Computed values

rev-vdW-DF2 gives Ru(cyclo[C(CH2CH2)CHCHCHCHCH]) adsorbed on Ru(10-15) a shortest bond from adsorbate Ru to surface Ru of 2.46 angstrom, a shortest C-Ru distance (adsorbate C, surface Ru) of 2.09 angstrom, a d_max(C-C) within the adsorbate of 1.53 angstrom and a maximum Ru-C bond length within the adsorbate of 2.31 angstrom.